Simulation summary

Compound, Symmetry, Functional, Shear modulus [GPa], Young's modulus [GPa], Poisson ratio, Density [g/cm³], Hydrostatic bulk modulus [GPa], Universal anisotropy index
orthorhombic Ca2Pd2Zn, Immm, r²SCAN, 29.0, 76.3, 0.31, 5.61, 67.3, 0.45